Formula  Space group  System  Functional  Remark  Result
one He atom on free-standing graphene with a divacancy whose 4 rim atoms each carry one H  -  -  HSE06-D3(BJ) on r2SCAN+rVV10 geometries  r2SCAN+rVV10 missed its lab check on the few such cases measured  adsorption energy (in its physisorption well, negative if bound) -0.023 eV
a-GaZnO (Ga:Zn = 5:1)  -  O atom (bonded to 3 Ga and 1 Zn; to 2 Ga and 1 Zn without the defect; 2.54 Å from the defect) at an O vacancy with one H 2.0 Å away (charge -1; as H on metal; the missing O was bonded to 3 Ga; the metals nearest to the vacant site are Ga at 1.2 Å, Ga at 1.5 Å, Ga at 2.9 Å, Ga at 3.3 Å and Ga at 3.5 Å)  r²SCAN  not checked against measurements; a learned potential made the glass; metals trap two of the electrons; includes a lasting rearrangement of the glass; without the cell's charged background, about 0.2 eV higher per unit of positive charge; with the core hole its sign may differ  initial-state O 1s binding-energy shift (relative to its element's mean in the defect-free film) 0.41 eV; initial-state O 1s binding-energy shift (relative to the same atom without the defect) 0.95 eV
zero-bias junction of FE Hf0.5Zr0.5O2(001) (Pca2_1) with N-terminated TiN(111) on both sides  -  8 cation planes thick, ordered alloy, rock-salt TiN strained to fit the film, abrupt single-domain model, polarization counted from cubic fluorite, with 1/2 O removed for each outermost cation at its top interface, polarized away from the top interface  r2SCAN+rVV10  not checked against measurements; an electrode reconstructed in the reference capacitor  shift of the top interface's electron barrier from the stoichiometric interface's -0.30 eV
bilayer of α-In2Se3-type Al2Te3 (fourfold side down) sliding from AbBcA BcCaB to AbBcA CaAbC stacking  -  sites lettered from the bottom, anions in capitals  r2SCAN+rVV10  not checked against measurements; rough, as the gap is nearly or fully closed  change in the electrostatic potential step (vacuum above minus below) 17.2 mV; switchable 2D polarization (half the magnitude of the change in the vertical dipole per area) 0.076 pC/m; interlayer binding energy (in AbBcA BcCaB stacking) 15.51 meV/Å²; peak interlayer shear stress (out of AbBcA BcCaB stacking) 285 MPa
α-GeSe  -  Te_Se  HSE06  -  distance from the Te atom to its nearest neighbour, Ge (charge 0) 2.71 Å; displacement of the Te atom from the lattice site (charge 0) 0.11 Å
orthorhombic IrSi  Pnma, orthorhombic  one P atom captured by the Si monovacancy, P next to 6 Ir and 2 Si, including the vacancy's formation, P taken from P2 gas, removed Si referred to the pure element  r2SCAN+rVV10 on rescaled r2SCAN geometries  not checked against measurements  solution energy (without zero-point energy) -0.82 eV; solution energy (with zero-point energy from r2SCAN) -0.78 eV
AlMe2(OiPr) adsorbed on bare wurtzite ZnO(10-10)  -  coverage 0.75 per nm², intact  rev-vdW-DF2//r2SCAN+rVV10  not checked against measurements; counts from the monomer, though the vapour can be largely dimers  adsorption energy (negative if bound) -2.80 eV
orthorhombic ZrSi2  Cmcm, orthorhombic  B_Si, the 4c Si site whose nearest neighbor is Si at 2.39 Å  PBEsol  not checked against measurements  formation energy relative to that of B's most stable site (extreme Si-rich limit, where a native defect costs no energy) 0.35 eV
alpha-Al2O3  -  Be_Al, net spin 2 μB at charge +1 and 1 μB at charge 0  HSE06  -  mass-weighted displacement ΔQ between the charge states (+1/0) 1.49 amu^½ Å; largest displacement of an atom between the charge states (+1/0) 0.14 Å
intermediate along the RhCl(PF3)2 + SiHCl3 → Rh(SiCl3)(PF3)2 + HCl silylation pathway in the gas phase  -  singlet, whose only reacting bonds are the old Rh-Cl and the new Rh-Si  ωB97M-V//ωB97X-D3(BJ)  not checked against measurements  enthalpy at 298 K relative to the separated reactants -98.7 kJ/mol
SrTiO3–SrHfO3 perovskite superlattice with (001) orientation  -  1 and 3 cation planes in turn, stress-free, space group Pc, pseudocubic axes a ≤ b, single domain at 0 K and fixed strain  PBEsol  not checked against measurements; the cell is polar, so this may be a frozen ferroelectric's response; omits the quantum motion that keeps real SrTiO3 non-polar  lowest principal static permittivity 30.7; middle principal static permittivity 30.9; highest principal static permittivity 43.1
gaseous ZnMe(SiH3)  -  name: methyl(silyl)zinc  binary-encounter-Bethe (BEB) theory on G0W0 levels//ωB97X-D3(BJ)  this method missed its lab check  peak total electron-impact ionization cross section 11.1 Å²
HCl/hexagonal La2O3(0001) at 0.8 HCl nm⁻², from the clean surface  -  1.20 nm² cell  r2SCAN+rVV10  -  mean Bader charge before the modification (surface La bonded to 1 Cl of the added atoms) 2.09 e; mean Bader charge after the modification (surface La bonded to 1 Cl of the added atoms) 2.10 e; mean length of the intact back bonds to O before the modification (surface La bonded to 1 Cl of the added atoms) 2.535 Å; mean length of the intact back bonds to O after the modification (surface La bonded to 1 Cl of the added atoms) 2.598 Å
reaction AlH3(N(CH3)3)* → AlH2(N(CH3)3)* + H* on Al-terminated γ-TiAl(110) precovered with 7.3 Br per nm²  -  1.37 nm² cell  harmonic transition-state theory on rev-vdW-DF2  this method missed its lab check on clean surfaces' barriers; the surface itself rearranges; the layer rearranges into a lower form than its reference; an adsorbed state may be short-lived; it may split as it lands; the layer has a lower arrangement that the search missed; counts from the reactant's rearranged layer; the top may be too high, as its layer is in a higher form than the reactant's; may include a further rebuilding of the surface; may be too fast, as any rise to the separated fragments isn't counted  log10 of the forward rate constant in s⁻¹ (200 °C) 11.0; log10 of the forward rate constant in s⁻¹ (300 °C) 11.4; log10 of the forward rate constant in s⁻¹ (400 °C) 11.6
In hopping along the Ir/TiN coincidence interface (Ir(111) ∥ TiN(111), Ti-terminated)  -  matched at 16:13 surface cells, rotated by 13.9°, TiN strained by 0.8% and 0.8%  RPBE  the same calculation in r2SCAN missed its lab check; an idealized interface  energy of the substitutional In above the most stable state of In there 0.00 eV
aqueous-phase scission of the titanium–oxygen bond in Ti(OH)3-OTi(OH)3 (a molecular model for TiO2) by the F⁻ ion  -  1 further explicit water, etchant at 1 mol/L, a path on which the metal first binds the new group  ωB97M-V/SMD//B3LYP-D4  this method missed its lab check; the change with temperature is unreliable; the metal has fewer neighbors than in many solids, so may react far more easily than its film; the metal may hold too few waters; with so few waters the barrier may be far off; ωB97M-V's barriers on metals are below measured ones; forms with a further bridge, which can be much lower, were left out  Gibbs energy barrier at 80 °C (largest rise from the reactants or any minimum reached first) 42.5 kJ/mol; log10 of the Eyring rate per bond in s⁻¹ (80 °C, 1 mol/L of etchant) 6.6
Al2O3 film on the Ge(001) substrate  -  O atom (bonded to 2 Al at 1.88 to 1.93 Å and 1 Ge at 1.89 Å; 3.4 Å from the defect's centre; 1.2 Å into the amorphous Al2O3 from the interface) at a Ge dangling bond (backed by three Ge) with N in place of the Ge (charge 0; 1.1 Å into the Ge from the interface) in a stack  r2SCAN ΔSCF on HSE06 geometries  atoms' shifts narrowly missed their lab check; one small model of the interface  core-level O 1s binding-energy shift (relative to the same atom without the defect) -0.16 eV
N on Si's site with added H near the interface of nitrided SiO2 on Si(001)  -  2.6 Å into the Si from interface 1  r²SCAN  one site in one model; includes a wider rearrangement of the stack; not checked against measurements  binding energy (positive if bound) relative to interstitial H 8.6 Å into the Si (Fermi level at the CBM of Si) 2.42 eV
transfer of one hydrogen atom from AlH(CH3)2* to the surface, leaving Al(CH3)2*, on CoAl(110) (Al/Co-terminated, 6.6 preadsorbed CH3/nm²)  -  0.91 nm² cell  optB88-vdW//rev-vdW-DF2  the same calculation in rev-vdW-DF2 missed its lab check on clean surfaces' barriers  energy of the transition state relative to the gas-phase reactant -1.59 eV; energy of the transition state less that on the clean surface, both relative to the gas 0.85 eV
NH2/OH/NH-terminated a-Si2N2O (1.7, 3.4 and 3.4 groups/nm², respectively)  -  etch step (*N)(*O)2SiF + HF(g) → (*N)(*O)SiF2 + *OH (HF breaking the Si-O back bond), at the Si that starts bonded to F at 1.59, O at 1.62, O at 1.62 and N at 1.70 Å, whose 1.62 Å bond breaks, 1.18 nm² cell  rev-vdW-DF2//r2SCAN+rVV10  not checked against measurements; its edge-sharing tetrahedra may be unusually reactive; one patch of a glass that a learned potential made; one site of one small amorphous model; the surface is metastable, as it has a lower form  reaction energy (from the separated reactants to the product) -0.34 eV
clean GaAs(110)  -  surface As atom (bonded to H and 3 Ga; 0.4 Å below the adsorbate-free surface's top heavy atom) beside the adsorbed product of the step H2O → OH* + H* (H2O dissociates at a bond to H), coverage 0.74 per nm²  r2SCAN ΔSCF on r2SCAN+rVV10 geometries  its lab check passed, but had no case like this; the product may have lower forms  core-level As 3d5/2 binding-energy shift (relative to the substrate's own line) 0.60 eV; initial-state part of the As 3d5/2 shift (relative to the substrate's own line) 0.20 eV; final-state (screening) part of the As 3d5/2 shift (relative to the substrate's own line) 0.40 eV
p(2×2)-O/Ir(111) (0.25 ML, fcc hollow)  -  Mo atom (in Cl3MoO; bonded to O and 3 Cl, and to O of the surface) of reacted MoOCl4 (split into Cl3MoO (on Ir and O) and Cl (on Ir)), coverage 0.98 per nm²  r2SCAN+rVV10  other products may be lower  bond length Mo-O 1.76 Å; shortest bond length Mo-Cl 2.27 Å; longest bond length Mo-Cl 2.55 Å; bond length Mo-O (to the surface) 1.76 Å; height above the adsorbate-free surface's top heavy atom 1.8 Å
alpha-quartz GeO2  P3121  Pd migration by the interstitial mechanism, path: the lowest for long-range travel along one line, charge +2  r²SCAN  not checked against measurements  migration barrier 0.89 eV
wurtzite GaN  P63mc  Sn on Ga's site next to a vacancy of N, charge +1, spin 1/2, about C1 symmetry, nucleus: Ga with 3 N at 1.92 to 1.94 Å, 3.4 Å from the atom with the most spin  DD-PBE0 on HSE06 geometries  the isotropic part lacks core polarization  isotropic ⁶⁹Ga hyperfine coupling a 428 MHz; axial ⁶⁹Ga hyperfine coupling b (A∥ = a + 2b) 29.0 MHz
SiH3 on NiSi2(111) with Si termination and an Cl precoverage of 8.7 per nm²  -  1.15 nm² cell  rev-vdW-DF2  this method missed its lab check on clean surfaces; the surface itself rearranges; the layer rearranges into a higher form than its reference, and a lower one may exist; an adsorbed state may be short-lived  formation energy (against SiH4(g) and H2(g)) 0.54 eV; change in adsorption energy from the clean surface (positive if weaker) 1.19 eV
amorphous InGaZnO4 quenched at 3 K/ps  -  O atom (bonded to 3 In and 1 Ga; 2.95 Å from the defect) at an O vacancy holding one H (charge -1; as H on metal; the missing O was bonded to 3 Ga; nearest metals Ga at 1.7 Å, Ga at 2.0 Å, Ga at 2.2 Å, Ga at 3.0 Å and Zn at 3.3 Å)  r²SCAN  such values missed their lab check; a learned potential made the glass; metals trap two of the electrons, and in HSE06 such forms are almost never as stable as charge +1  quadrupole coupling C_Q of ¹⁷O -2.51 MHz; field-gradient asymmetry η 0.58
zinc blende ZnO doped with Y on 4.17% of cation sites, charge-compensated by cation vacancies on 2.08% of cation sites  -  stress-free, one quasi-random Zn45Y2O48 cell  r2SCAN+rVV10  -  effective coordination number of Zn 4.0; mean bond length of Zn 1.966 Å; effective coordination number of Y 4.4; mean bond length of Y 2.207 Å; effective coordination number of O 3.9; mean bond length of O 1.971 Å
previously adsorbate-free (110) face of rutile-structure SnO2 loaded with 4.7 HF per square nanometer  -  1.29 nm² cell  r2SCAN+rVV10  from a provisional projection; sensitive to the slab's thickness  mean F-Sn ICOHP (added F bonded to 1 Sn) -5.19 eV; mean F-Sn bond order ICOBI (added F bonded to 1 Sn) 0.49
bixbyite Y2O3  -  Al_Y–O_i center, in its lowest form at each charge  DD-r2SCAN  not checked against measurements  lowest principal value of the elastic dipole (positive if it expands the crystal) (charge +2, Fermi level at the valence band top) -10.0 eV; middle principal value of the elastic dipole (positive if it expands the crystal) (charge +2, Fermi level at the valence band top) -5.8 eV; highest principal value of the elastic dipole (positive if it expands the crystal) (charge +2, Fermi level at the valence band top) 3.8 eV
SiHCH3 adsorbed on tetragonal MoSi2(110) with mixed Mo/Si termination  -  -  r2SCAN+rVV10//rev-vdW-DF2  the same calculation in rev-vdW-DF2 missed its lab check  formation energy (against CH4(g), SiH4(g) and H2(g)) -0.98 eV
hydroxylated α-cristobalite SiO2(101) (single silanols, 4.9 OH/nm²)  -  band of the symmetric C-H stretch of CH3 bonded to O (3 modes per cell) at the reacting site before the step O-Hf(OMe)3* + H2S → O-Hf(OMe)2(SH)* + MeOH (earlier: Hf(OMe)4 monomer binds at O-H and loses OMe as MeOH), 1.6 nm² cell  rev-vdW-DF2  -  mean length of the stretching bonds 1.104 Å
SiO2/Si0.75Ge0.25(001) system with the in-plane lattice parameter fixed to that of Si  -  Ge atom (bonded to 1 H at 1.68 Å, 2 Si at 2.35 to 2.36 Å and 1 Ge at 2.41 Å; bonded to the added H; 7.4 Å into the Si0.75Ge0.25 from the interface) at interstitial H (charge +1; 8.1 Å into the Si0.75Ge0.25 from the interface) in a stack  HSE06 ΔSCF  atoms' shifts narrowly missed their lab check; one small model of the interface; the alloy is an ordered stand-in  core-level Ge 2p binding-energy shift (relative to the same atom without the defect) 1.07 eV